DFT results

Calculations on BeWN2 (R3m) with DFT (r2SCAN) yield a magnetic moment of 0.00 μB/atom.
Calculations on RbLuCdF6 (Imma) with DFT (r2SCAN) yield a magnetic moment of 0.00 μB/atom.
With hybrid DFT (HSE06), we obtain for CsPbF3 (P6_3/mmc) a magnetic moment of 0.00 μB/atom.
With DFT-PBE, we obtain for BeH2 (I-42d) a magnetic moment of 0.00 μB/atom.